CuPN2 (space group I-42d) was studied in r²SCAN, where its energy at which optical absorption first reaches 10 per micrometre equals 3.503 eV, its optical reflectivity at a wavelength of 589 nm equals 19.09 %, its refractive index n (λ = 589 nm) equals 2.552, its extinction coefficient k at 589 nm equals 0.000, its refractive index n (λ = 193 nm) equals 2.178 and its extinction coefficient k at 193 nm equals 1.000. Within HSE06+D3, SbSe$_2$ (space group C2/m) ((001) biaxial strain, ε = -1%) is found to have a computed bandgap energy of 1.25 eV.